DFT results

The (10-3) face of lithium scandium zirconium nitride (Li2Sc3Zr5N9) (Pm) was studied in r2SCAN, where its surface energy γ equals 1.3 J m⁻².
Within r2SCAN, the (100) face of Mg-Co-Ga compound MgCoGa2 (I4/mmm) (remark: perhaps lowered by a distortion) is found to have a surface energy γ of 0.6 J m⁻².